DFT results

| compound | symmetry | theory | theoretical band-gap energy (incl. SOC) [eV] |
|---|---|---|---|
| hexagonal In$_3$AgPt$_2$Y$_3$ | P$\bar{6}$2m, #189 | DFT (r2SCAN) | 0.00 |
| orthorhombic PtHfSi$_2$ | Cmcm, #63 | DFT (r2SCAN) | 0.00 |
| orthorhombic Sn$_2$RhLa | Cmcm, #63 | DFT (r2SCAN) | 0.00 |
| monoclinic Sn$_6$Au$_2$Ag | C2/m, #12 | DFT (r2SCAN) | 0.00 |
| Cs2Sn2Sb2Te | C2/m | hybrid DFT (HSE06) | 0.00 |
| tetragonal GaPt$_6$Fe | P4/mmm, #123 | DFT (r2SCAN) | 0.00 |
| tetragonal Rh$_2$NpLi | P4/mmm, #123 | DFT (r2SCAN) | 0.00 |
| monoclinic RuPuSr$_2$O$_6$ | P2$_1$/c, #14 | DFT (r2SCAN) | 0.00 |
| orthorhombic Ga$_2$Ir$_2$Ca$_3$ | Pbcm, #57 | DFT (r2SCAN) | 0.00 |
| tetragonal Pd$_4$HfMg$_5$ | P4/mmm, #123 | DFT (r2SCAN) | 0.00 |
| Mg2Ni3Sn | R-3m | DFT (r2SCAN) | 0.00 |
| Mn2RuIr6 | P-1 | DFT (r2SCAN) | 0.00 |